Computed values

(11-21)[1-100] symmetric tilt grain boundary in AlB2-type TiB2 / DFT (r2SCAN) / minimum B-B internuclear distance 1.70 Å / minimum B-Ti distance 2.29 Å / minimum Ti-Ti internuclear distance 2.97 Å